Relaxed structures from a DFT study of the aqueous cleavage of the V-O bond of VO(OH)2-OVO(OH)2 (a cluster model of V2O5) by HCl; 3 further explicit waters, its parts already together

They can include metastable forms and fragments. Learned potentials proposed many of the starting structures.

An intermediate (1 Cl, 11 H, 10 O and 2 V atoms, singlet), relaxed in B3LYP-D4 in a continuum of water:
24
pbc="F F F"
O 0.753 1.721 -2.872
V 0.747 0.516 -1.854
O 2.051 0.77 -0.709
O 0.935 -1.032 -2.684
O -0.832 0.515 -0.968
V -1.469 -0.882 0.515
O -0.328 -2.017 0.527
O -0.556 0.625 1.585
O -2.451 -1.149 1.763
Cl -2.921 -1.543 -1.155
O 1.109 -0.239 3.402
O -2.603 2.295 -1.52
O 2.276 -1.201 1.068
H 2.208 0.032 -0.039
H 1.016 -1.095 -3.652
H 0.002 0.298 2.364
H -3.17 2.015 -2.258
H 0.042 1.167 1.042
H 0.772 -0.962 3.955
H 1.689 -0.671 2.735
H -2.203 3.129 -1.816
H -1.525 1.227 -1.212
H 1.454 -1.686 0.833
H 3.003 -1.832 0.949

An intermediate (1 Cl, 11 H, 10 O and 2 V atoms, singlet), relaxed in B3LYP-D4 in a continuum of water:
24
pbc="F F F"
O 2.072 0.763 -1.261
V 0.547 0.595 -0.778
O -0.151 2.038 -0.918
O -1.456 -0.329 -0.052
O 0.886 0.634 1.196
V -0.033 1.471 2.581
O -1.619 1.274 2.323
O -2.808 -0.111 -2.481
O 0.376 0.776 3.969
Cl 0.477 3.645 2.645
O 0.901 -1.635 -0.505
O -0.154 -0.125 -2.571
O 2.718 -1.214 1.597
H 3.641 -0.966 1.43
H -1.766 0.176 0.726
H -2.15 -0.233 -0.737
H -1.148 -0.144 -2.671
H -3.315 -0.84 -2.874
H 1.607 -1.771 0.162
H 0.099 -2.024 -0.12
H 0.173 -1.015 -2.786
H 1.63 0.012 1.457
H -3.247 0.703 -2.778
H 2.722 -1.679 2.449

An intermediate (1 Cl, 11 H, 10 O and 2 V atoms, singlet), relaxed in B3LYP-D4 in a continuum of water:
24
pbc="F F F"
O -1.461 -0.085 2.489
V -0.896 0.803 1.275
O -2.817 1.096 0.498
O -0.674 2.317 1.753
O -0.6 0.291 -0.665
V -0.879 1.216 -2.239
O -2.286 2.006 -2.08
O 2.724 0.959 -0.345
O -0.957 0.192 -3.472
Cl 0.795 2.679 -2.565
O 1.144 -2.506 1.65
O 0.388 -2.04 -0.963
O 0.995 0.162 1.475
H -3.419 1.58 1.088
H 2.002 -2.917 1.842
H 3.111 0.202 -0.813
H 0.64 -2.358 -0.065
H 2.251 1.458 -1.036
H -0.269 -2.673 -1.292
H 0.515 -2.914 2.267
H -2.838 1.558 -0.373
H -0.208 -0.659 -0.784
H 1.649 0.455 0.768
H 1.091 -0.823 1.589

The products' complex (1 Cl, 11 H, 10 O and 2 V atoms, singlet), relaxed in B3LYP-D4 in a continuum of water:
24
pbc="F F F"
O 1.163 1.702 -2.974
V 0.854 0.597 -1.887
O 2.221 0.559 -0.779
O 0.629 -0.99 -2.649
O -0.635 1.029 -1.016
V -1.403 -2.037 1.084
O -0.157 -2.62 0.244
O -1.219 -0.136 1.204
O -1.313 -2.587 2.584
Cl -3.328 -2.604 0.133
O 0.689 0.523 2.736
O -1.988 3.225 -1.488
O 2.144 -1.232 1.194
H 2.217 -0.126 -0.044
H 0.73 -1.109 -3.61
H -0.51 0.186 1.891
H -2.795 3.043 -1.998
H -1.012 0.34 0.327
H 0.565 0.245 3.657
H 1.339 -0.112 2.35
H -1.486 3.848 -2.038
H -1.149 1.876 -1.216
H 1.487 -1.898 0.901
H 2.958 -1.721 1.393

The products' complex (1 Cl, 11 H, 10 O and 2 V atoms, singlet), relaxed in B3LYP-D4 in a continuum of water:
24
pbc="F F F"
O 1.685 1.576 -3.642
V 1.361 0.933 -2.239
O 2.87 0.606 -1.34
O 0.492 -0.561 -2.524
O 0.336 2.016 -1.254
V -1.291 -1.306 0.878
O -0.324 -1.78 -0.344
O 0.102 0.028 1.584
O -1.136 -2.426 2.016
Cl -3.371 -1.927 0.023
O -2.442 -0.033 2.367
O -1.848 0.661 -0.188
O 2.583 -0.578 1.131
H 3.747 0.8 -1.714
H 0.168 -1.041 -1.695
H -0.005 0.253 2.521
H -2.429 0.51 -0.949
H 1.071 -0.232 1.434
H -3.124 -0.516 2.859
H -2.9 0.702 1.928
H -1.071 1.153 -0.539
H 0.066 2.892 -1.582
H 2.693 -1.536 1.026
H 2.769 -0.197 0.242

The products' complex (1 Cl, 11 H, 10 O and 2 V atoms, singlet), relaxed in B3LYP-D4 in a continuum of water:
24
pbc="F F F"
O -0.923 1.774 -1.596
V -1.048 0.532 -0.581
O 1.211 0.198 -0.825
O -0.652 -1.294 0.619
O -2.593 0.455 -0.143
V 2.305 -0.578 2.733
O 2.02 -1.37 1.327
O 0.841 0.429 3.084
O 2.591 -1.63 3.911
Cl 4.09 0.747 2.48
O -1.074 -0.885 -2.041
O -0.404 1.572 1.068
O -2.164 -0.178 -4.305
H 1.655 -0.294 -0.097
H -1.237 -1.372 1.388
H 1.679 1.045 -0.888
H 0.209 2.293 0.849
H -1.502 -0.612 -2.915
H 0.26 -1.466 0.947
H -1.468 -1.731 -1.773
H 0.013 1.083 1.841
H 0.513 0.544 3.992
H -2.82 0.526 -4.172
H -1.504 0.212 -4.902
